Computed values

Formula, Symmetry, System, Method, Remark, Result
N2H4* decomposition to 2 NH2* on the acetylacetonate-covered Rh(211) surface (1.7 ligands/nm²), -, "1.78 nm² cell, acac: acetylacetonate", optB88-vdW//rev-vdW-DF2, the same calculation in rev-vdW-DF2 missed its lab check on clean surfaces' barriers; any barrier to entering the layer is left out, apparent activation energy relative to the gas-phase reactant -1.41 eV
beta-gallium sesquioxide, "C2/m, No. 12", "carbon–germanium defect pair (C_{O}–Ge_{Ga}), ground-state structure at each charge state q", r²SCAN, its two charges lie on unlike sites or axes; not checked against measurements, "(0/-) defect level above the top of the valence band 2.68 eV; dε(0/-1)/dP, referenced to the VBM 28 meV/GPa; pressure derivative of the (0/-1) level depth below the conduction-band minimum 17 meV/GPa"
gaseous Si(OMe)3(OAc), -, name: (acetato)trimethoxysilane, G0W0@ωB97X-D3(BJ)//ωB97X-D3(BJ), -, "binding energy of the occupied level numbered 13 from the HOMO, degenerate sets counted once 16.3 eV; binding energy of the occupied level numbered 14 from the HOMO, degenerate sets counted once 16.3 eV; binding energy of the occupied level numbered 15 from the HOMO, degenerate sets counted once 16.6 eV; binding energy of the occupied level numbered 16 from the HOMO, degenerate sets counted once 17.0 eV; binding energy of the occupied level numbered 17 from the HOMO, degenerate sets counted once 17.8 eV"
tantalum monophosphide, "I41md, No. 109", "freestanding 1.14 nm (001) film, non-symmetric slab, 8 layers of atoms, tantalum-terminated upper face decorated with ordered fluorine adatoms (9 nm⁻²), at 300 K, current parallel to the more resistive <100> axis in the film plane", RPBE on rescaled r2SCAN geometries, not checked against measurements, "ballistic conductance per unit width 3.30 G₀/nm; conductance per unit cross-section in the ballistic limit 0.222 ×10¹⁵ S/m²; ballistic conductance per unit area normalised by its bulk value 4.41; bulk-normalized conductivity (CRTA, same τ as bulk) 2.83"
3C-carborundum, -, "chromium-for-silicon substitution, 3C polytype, charge 0, spin 1, about Td symmetry, nucleus: Si with 4 C at 1.88 to 1.89 Å, 3.09 Å from the atom with the most spin, mean of 12 alike", r2SCAN on HSE06 geometries, the isotropic part lacks core polarization, isotropic ²⁹Si hyperfine parameter A_iso -16.4 MHz; anisotropic HF interaction constant b for ²⁹Si (defined by A∥ = a + 2b) -1.10 MHz
AlP (F-43m) with S on 6.25% of the P sites (1.5×10²¹ cm⁻³), -, "periodic array of neutral dopants, at the undoped r2SCAN lattice, no spin-orbit coupling", TASK on r2SCAN geometries, the same calculation in HSE06 missed its lab check, "Drude effective mass of the dopant-free host with as many conduction electrons, modelled with rigid bands 0.439 m₀; unscreened plasma energy E_p for an equal density of conduction electrons in the frozen band structure of the undoped crystal 2.19 eV"
m-zirconium(IV) oxide, -, "palladium-for-zirconium substitution, net magnetization 1 μB (q = -1), 0 μB (q = -2), metastable geometry for q = -2", r²SCAN, a lower electronic state was found; such energies were too low in their lab check, "vertical emission energy for radiative capture of an electron by the defect in charge state -1 0.56 eV; vertical defect-to-conduction-band transition energy, initial charge -2 2.40 eV"
gaseous MoCpH(CO)3, -, name: tricarbonyl(cyclopentadienyl)hydridomolybdenum, binary-encounter-Bethe (BEB) theory on G0W0 levels//ωB97X-D3(BJ), not checked against measurements, total electron-impact ionization cross section at 8 eV 0.0211 Å²; total electron-impact ionization cross section at 10 eV 0.768 Å²; total electron-impact ionization cross section at 12 eV 2.12 Å²; total electron-impact ionization cross section at 15 eV 4.36 Å²; total electron-impact ionization cross section at 20 eV 9.80 Å²; total electron-impact ionization cross section at 30 eV 18.0 Å²
gas-phase dissociation WCl5(py)⁻ → WCl5⁻ + pyridine, -, py: pyridine, ωB97M-V//ωB97X-D3(BJ), not checked against measurements, reaction energy for dissociation at 0 K 1.06 eV
reaction Ir(C2H4)2(acac)* → Ir(CH3C(O)CC(CH3)O)(C2H4)2* + H* on Ir(111) precovered with 5.0 C2H5 per nm², -, "1.61 nm² cell, acac: acetylacetonate", RPBE//rev-vdW-DF2, "the barrier may be far too high, as the top wasn't joined to the reactant; any barrier to entering the layer is left out; no saddle, as the path falls straight to the products", "top of the proposed energy profile, with the gas-phase reactant as the zero of energy 6.07 eV"
gallium monoarsenide, -, "boron–tellurium defect pair (B_{Ga}–Te_{As}), charge +1, C3v symmetry, local vibrational mode: the highest of 2, 2-fold degenerate", RPBE at r2SCAN's lattice, -, harmonic frequency calculated in the 64-atom host supercell with one k-point 546 1/cm
individual Sb atom on the (100) surface of Pt, -, -, transition-state theory on PBEsol with r2SCAN+rVV10's prefactor, the same calculation in r2SCAN+rVV10 missed its lab check on barriers, Γ_hop per path in the easiest direction at 25 °C 6.4e-09 s⁻¹; Γ_hop per path in the easiest direction at 100 °C 8.9e-05 s⁻¹; Γ_hop per path in the easiest direction at 250 °C 4.7 s⁻¹; Γ_hop per path in the easiest direction at 400 °C 1900 s⁻¹
reaction CoCp2* → Co(Cp)* + (Cp)* on Co/Si-terminated CoSi(100) precovered with 14.1 Si per nm², -, 1.56 nm² surface supercell, optB88-vdW//rev-vdW-DF2, the same calculation in rev-vdW-DF2 missed its lab check on clean surfaces' barriers; the clean surface's value is doubtful; DFT didn't follow the whole path; it binds differently on the clean surface, ΔE_TS relative to the clean surface (gas-phase reference for both) 0.18 eV
CN adsorbed on Al/Co-terminated CoAl(110) precovered with 4.4 N per nm², -, 0.91 nm² cell, rev-vdW-DF2, -, adsorbate net charge from Bader charge analysis -1.44 e; Δφ on adsorption 0.08 eV; largest harmonic frequency of the adsorbed species 1545 1/cm
amorphous InGaZnO4 with a surface OH density of 6.9 nm⁻², -, "band of the O-H stretch of OH bonded to Hf and In (one mode per cell) at the reacting site after the step O-HfCl3* + H2O → O-HfCl2(OH)* + HCl (earlier: HfCl4 binds at O-H and loses Cl as HCl), 1.2 nm² supercell", rev-vdW-DF2, "not checked against measurements; one small patch, and a learned potential made the glass; other bonds also changed, which the equation doesn't show; the product may have lower forms", absolute IR intensity A per cell (E-field perpendicular to the surface) 36 km/mol
non-crystalline In2O3, -, "one H2O molecule, lowest-energy site in one cell, centered 2.03 Å from the nearest atom of the pristine glass, shortest contact H–O 1.31 Å", PBE0-D3(BJ) on r2SCAN+rVV10 geometries, "not checked against measurements; a learned potential made the glass; bonds of the glass change; for the intact gas, which may also react with the glass; the energy may include a settling of the glass", "solution energy (relative to the free gas, negative if bound) -0.09 eV"